First-principles data

According to rMS-RPBEl, the La6RhCo2 (11-20) surface [No. 162] (13.9 Å thin film) has a vacuum work function of 2.36 eV.

At the TM level, the (001) surface of YbPtGe [Pnma] (3.7 Å film) shows a vacuum work function of 3.01 eV.

According to WC, a (001)-oriented slab of HfCoAl2 (around 13 Å in thickness, indices relative to the ordered structure's axes, outermost Al exchanged for Sn) has a vacuum work function of 4.27 eV.

According to r²SCAN, the Sr5Ca2 (001) surface [No. 12] (9.1 Å thin film) has a vacuum work function of 2.51 eV.

According to LDA+U, the NaMn3O6 (100) surface [No. 12] (9.4 Å thin film) has a vacuum work function of 6.40 eV.

At the HSE06 level, the MoCo2 (10-10) surface [No. 194] (12.0 Å thin film) (remark: doubtful) shows a vacuum work function of 4.41 eV.

At the HSE06 level, a (100)-oriented slab of YPd2Si2 (approximately 8 Å thick, with Au on the outermost Pd sites) shows a vacuum work function of 4.46 eV.

At the optB88-vdW level, the (110) surface of PdAl [P213] (13.7 Å film) shows a vacuum work function of 4.58 eV.

According to LDA, the Mn3Sn (0001) surface [No. 194] (4.2 Å thin film) has a vacuum work function of 4.63 eV.

At the r²SCAN level, the Sc5Co4Sn (110) surface [No. 123] (4.3 Å thin film) (remark: doubtful) shows a vacuum work function of 3.50 eV.

At the SG4 level, the VWTaC3 (11-20) surface [No. 156] (9.2 Å thin film) shows a vacuum work function of 4.15 eV.

At the PBEsol level, the Ni2GaSi (110) surface [No. 123] (3.9 Å thin film) shows a vacuum work function of 4.92 eV.